DFT results

r2SCAN+SOC predicts that Ta3Nb4VC8 (Cm, no. 8) (remark: doubtful: it includes the strain energy of another functional's geometry) has a formation energy per atom of -0.3 eV per atom.